{"compound": "Sc₇Y₃", "space_group": "C2/m", "system": "(100)-oriented surface, 8.3 Å thin film", "method": "SG4", "work function [eV]": 3.0}
{"compound": "Cu₅Pd", "space_group": "Cmmm", "system": "(100)-oriented surface, 5.5 Å thin film", "method": "r²SCAN+SOC", "work function [eV]": 4.7}